We ran RPBE//rev-vdW-DF2 on the reaction Si(CH3)3(N(C(CH3)(NCH3))(CH3))* → Si(CH3)2(N(C(CH3)(NCH3))(CH3))* + CH3* on Ir(111) (remark: the reactant is unbound in this method, so this means little) and found that its energy barrier for the surface reaction from the adsorbed initial state is 0.98 eV. When the Pt(CH₃)(CO)* fragmentation step giving Pt(CH₃)* + CO* on an Pt(111) slab is calculated with rev-vdW-DF2 (remark: this method missed its lab check), the energy barrier for the surface reaction from the adsorbed initial state is 0.35 eV. When the reaction Ta(CH3)Cl* → Ta(CH3)* + Cl* on Si-terminated TaSi2(10-12) is calculated with RPBE//rev-vdW-DF2, the energy barrier for the surface reaction from the adsorbed initial state is 0.63 eV. When the reaction Ru(CH2CHCHCH2)(PhEt)* → Ru(CH2CHCHCH2)* + PhEt* on Ru(0001) precovered with 0.6 PhEt per nm² (1.59 nm² cell, PhEt: ethylbenzene) is calculated with rev-vdW-DF2 (remark: this method missed its lab check on clean surfaces' barriers), the energy barrier for the surface reaction from the adsorbed initial state is 0.19 eV and the ETS relative to the gas-phase reactant is -2.60 eV. We ran r2SCAN+rVV10//rev-vdW-DF2 on cleavage of hydrogen from surface-bound CHNH₂, with CHNH and H both staying adsorbed, on Mo₃Si(110) terminated by silicon (remark: the same calculation in rev-vdW-DF2 missed its lab check) and found that its energy barrier for the surface reaction from the adsorbed initial state is 1.28 eV. We ran r2SCAN+rVV10//rev-vdW-DF2 on I atom transfer from adsorbed SiFI₃ to the Si-terminated C54-TiSi₂(111) surface, leaving SiFI₂* (remark: the same calculation in rev-vdW-DF2 missed its lab check) and found that its energy barrier for the surface reaction from the adsorbed initial state is 0.20 eV and its ETS relative to the gas-phase reactant is -0.43 eV. When the CHCCHCCH* fragmentation step giving CHCCH* + CHC* on an Mo(110) slab is calculated with optB88-vdW//rev-vdW-DF2 (remark: the same calculation in rev-vdW-DF2 missed its lab check; the barrier may be too low, as DFT didn't follow the whole path), the energy barrier for the surface reaction from the adsorbed initial state is 1.12 eV. When cyclo[C(CH₂CH₃)CH₂CH₂CH₂CH]* + * → cyclo[C(CH₂CH₃)CH₂CH₂CHCH]* + H* on NiAl(110) (Al/Ni-terminated) is calculated with RPBE//rev-vdW-DF2 (remark: the reactant is unbound in this method, so this means little), the energy barrier for the surface reaction from the adsorbed initial state is 1.32 eV.